Simulation summary

[transition-state theory on RPBE with r²SCAN+rVV10's prefactor] Cl monomer on Os(0001) (remark: the same calculation in r2SCAN+rVV10 missed its lab check on barriers; only a scale, as the barrier is under 3 kT): site-to-site jump frequency per path along the easiest direction at 400 °C = 2.7e+11 s⁻¹
[transition-state theory on HSE06//r²SCAN+rVV10 with r²SCAN+rVV10's prefactor] individual chromium atom adsorbed on Si(111) whose outermost atoms are each terminated by one chlorine atom (remark: the same calculation in r2SCAN+rVV10 missed its lab check on barriers; the adatom is metastable, as it's lower once it enters or rearranges the surface; the program warned about an electronic state; only a scale, as the barrier is under 3 kT): site-to-site jump frequency per path along the easiest direction at 100 °C = 2.5e+11 s⁻¹, site-to-site jump frequency per path along the easiest direction at 250 °C = 5.6e+11 s⁻¹, site-to-site jump frequency per path along the easiest direction at 400 °C = 8.7e+11 s⁻¹
[transition-state theory on rev-vdW-DF2 with r²SCAN+rVV10's prefactor] adsorbed Sn monomer on clean NiSi(010) (Miller indices referred to the Pnma cell with shortest edge b) (remark: the same calculation in r2SCAN+rVV10 missed its lab check on barriers; probably depends on the cell's size; the thin slab distorts; the surface is metastable, as it has a lower form): site-to-site jump frequency per path along the easiest direction at 25 °C = 86 s⁻¹, site-to-site jump frequency per path along the easiest direction at 100 °C = 11000 s⁻¹, site-to-site jump frequency per path along the easiest direction at 250 °C = 2.7e+06 s⁻¹, site-to-site jump frequency per path along the easiest direction at 400 °C = 5.8e+07 s⁻¹
[transition-state theory on RPBE with r²SCAN+rVV10's prefactor] Ti monomer on Ag(100) (remark: the same calculation in r2SCAN+rVV10 missed its lab check on barriers): site-to-site jump frequency per path along the easiest direction at 25 °C = 560 s⁻¹, site-to-site jump frequency per path along the easiest direction at 100 °C = 55000 s⁻¹, site-to-site jump frequency per path along the easiest direction at 250 °C = 1e+07 s⁻¹, site-to-site jump frequency per path along the easiest direction at 400 °C = 1.9e+08 s⁻¹
[transition-state theory on r²SCAN+rVV10] a single Ge adatom on Zn(0001) (remark: this method missed its lab check on barriers; only a scale, as the barrier is under 3 kT): site-to-site jump frequency per path along the easiest direction at 250 °C = 2.1e+11 s⁻¹, site-to-site jump frequency per path along the easiest direction at 400 °C = 3.7e+11 s⁻¹
[transition-state theory on RPBE with PBEsol's prefactor] Cr monomer on Ru(10-10) (remark: the same calculation in r2SCAN+rVV10 missed its lab check on barriers; the slab's magnetism may be an artefact; only a scale, as the barrier is under 3 kT): site-to-site jump frequency per path along the easiest direction at 400 °C = 3.1e+11 s⁻¹
[transition-state theory on RPBE with PBEsol's prefactor] a single Pd adatom on Ti(0001) (remark: the same calculation in r2SCAN+rVV10 missed its lab check on barriers): site-to-site jump frequency per path along the easiest direction at 25 °C = 2.4e+09 s⁻¹, site-to-site jump frequency per path along the easiest direction at 100 °C = 9.6e+09 s⁻¹, site-to-site jump frequency per path along the easiest direction at 250 °C = 4.7e+10 s⁻¹, site-to-site jump frequency per path along the easiest direction at 400 °C = 1.1e+11 s⁻¹
[transition-state theory on r²SCAN+rVV10] Bi monomer on Re(0001) (remark: this method missed its lab check on barriers; only a scale, as the barrier is under 3 kT): site-to-site jump frequency per path along the easiest direction at 250 °C = 5.5e+10 s⁻¹, site-to-site jump frequency per path along the easiest direction at 400 °C = 1e+11 s⁻¹